First-principles data

## Sc<sub>4</sub>NbS<sub>8</sub> (space group R-3m, No. 166), (0001) surface plane
r2SCAN meta-GGA results
WF: 4.1 eV

## MnCo<sub>2</sub>As (space group Cmcm, No. 63), (010) surface plane
r2SCAN meta-GGA results
WF: 3.9 eV

## AgGaAl<sub>2</sub> (space group R-3m, No. 166), (10-14) surface plane
r2SCAN meta-GGA results
WF: 4.2 eV

## Mn<sub>4</sub>Rh<sub>3</sub>Pt (space group P4/mmm, No. 123), (112) surface plane
r2SCAN meta-GGA results
WF: 4.5 eV

## MnGeSb2 (space group I-42d), (110) surface
r²SCAN+rVV10 results
WF: 4.8 eV

## YThCrCoSi<sub>4</sub> (space group Pmmn, No. 59), (101) surface plane
r2SCAN meta-GGA results
WF: 3.1 eV

## HfMnGe (space group Pnma, No. 62), (013) surface plane
r2SCAN meta-GGA results
WF: 4.1 eV

## Y6Fe2Ga (space group Immm), (100) surface
r2SCAN meta-GGA results
WF: 2.9 eV

## Sc3PtC4 (space group Immm), (101) surface
r2SCAN meta-GGA results
WF: 2.9 eV

## TiVGa (space group P6<sub>3</sub>/mmc, No. 194), (10-13) surface plane
DFT (PBEsol) results
WF: 4.1 eV

## Zr<sub>3</sub>Co (space group Cmcm, No. 63), (010) surface plane
r2SCAN meta-GGA results
WF: 3.8 eV

## Mn<sub>2</sub>AlC (space group P6<sub>3</sub>/mmc, No. 194), (10-10) surface plane
DFT (PBEsol) results
WF: 4.5 eV

## Mn<sub>3</sub>Pb (space group Cmcm, No. 63), (110) surface plane
r2SCAN meta-GGA results
WF: 4.1 eV

## AuAs2P (space group I-42d), (102) surface
r²SCAN+rVV10 results
WF: 5.1 eV

## Li<sub>2</sub>CdGe (space group Fm-3m, No. 225), (100) surface plane
r²SCAN+D4 results
WF: 3.0 eV